Task: estimate the r2SCAN meta-GGA result for LiHo3Ge2O8F2 [C2/c] (remark: 4f levels left out).
Answer: slope of Eg versus pressure 30.4 meV/GPa, computed change in band gap per unit volumetric strain -3.31 eV, computed V(∂Eg^dir/∂V) -3.31 eV and bulk modulus B 109 GPa

Task: estimate the r2SCAN+rVV10 result for C12H14CuN4O5 [C2].
Answer: slope of Eg versus pressure 19.9 meV/GPa, computed change in band gap per unit volumetric strain -0.55 eV and bulk modulus B 27.8 GPa

Q: What does r2SCAN meta-GGA give for ScAlCO [P63mc]?
A: The slope of Eg versus pressure is 0.6 meV/GPa, the computed change in band gap per unit volumetric strain is -0.12 eV, the computed V(∂Eg^dir/∂V) is -1.34 eV and the bulk modulus B is 185 GPa.

Q: What does r2SCAN+rVV10 give for NH4(HF)3F [R3c]?
A: The slope of Eg versus pressure is 140 meV/GPa, the computed change in band gap per unit volumetric strain is -2.81 eV, the computed V(∂Eg^dir/∂V) is -2.81 eV and the bulk modulus B is 20.0 GPa.

Task: estimate the r2SCAN meta-GGA result for CuInAl4Se8 [C2].
Answer: slope of Eg versus pressure 79.4 meV/GPa, computed change in band gap per unit volumetric strain -3.34 eV, computed V(∂Eg^dir/∂V) -3.34 eV and bulk modulus B 42.1 GPa

Q: What does r2SCAN meta-GGA give for BaYMgNbO6 [P1]?
A: The slope of Eg versus pressure is 10.9 meV/GPa, the computed change in band gap per unit volumetric strain is -1.52 eV, the computed V(∂Eg^dir/∂V) is -1.57 eV and the bulk modulus B is 139 GPa.

Q: What does r2SCAN+rVV10 give for Rb4TlCl5 [I4/m]?
A: The slope of Eg versus pressure is -44.7 meV/GPa, the computed change in band gap per unit volumetric strain is 0.88 eV, the computed V(∂Eg^dir/∂V) is 0.85 eV and the bulk modulus B is 19.8 GPa.

Q: What does r2SCAN+U give for AlW3O8 [P-1]?
A: The slope of Eg versus pressure is -7.9 meV/GPa, the computed change in band gap per unit volumetric strain is 1.74 eV, the computed V(∂Eg^dir/∂V) is 1.14 eV, the slope of ln(magnetic moment) vs. ln(volume) is 2.85 and the bulk modulus B is 219 GPa.

Q: What does r2SCAN+U give for HfVF6 [Fm-3m]?
A: The slope of Eg versus pressure is -66.0 meV/GPa, the computed change in band gap per unit volumetric strain is 5.49 eV, the computed V(∂Eg^dir/∂V) is 4.82 eV, the slope of ln(magnetic moment) vs. ln(volume) is 0.07 and the bulk modulus B is 83.2 GPa.

Task: estimate the r2SCAN+U result for double perovskite Sr2CrTaO6.
Answer: slope of Eg versus pressure -23.6 meV/GPa, computed change in band gap per unit volumetric strain 4.30 eV, computed V(∂Eg^dir/∂V) 3.74 eV, slope of ln(magnetic moment) vs. ln(volume) 0.21 and bulk modulus B 182 GPa

Task: estimate the r2SCAN+rVV10 result for CsLi2(NH2)3 [Cmcm].
Answer: slope of Eg versus pressure 144 meV/GPa, computed change in band gap per unit volumetric strain -3.37 eV, computed V(∂Eg^dir/∂V) -3.37 eV and bulk modulus B 23.4 GPa

Q: What does r2SCAN+rVV10 give for Zn3Ga2Te6 [C2]?
A: The slope of Eg versus pressure is 13.4 meV/GPa, the computed change in band gap per unit volumetric strain is -0.55 eV, the computed V(∂Eg^dir/∂V) is -2.02 eV and the bulk modulus B is 41.3 GPa.